| crystal | symmetry | system | theory | remark | result |
|---|---|---|---|---|---|
| V3W | Fm-3m | v_{W}^0, supercell of 32 atoms | BEEF-vdW | - | density of states within about 0.4 eV of the Fermi energy 1.366 states/eV per atom |
| Fe3Ni(0001) surface | R-3m | slab thickness = 5.7 Å | HSE | doubtful: it includes the strain energy of another functional's geometry | γ_surf 2.15 J/m2 |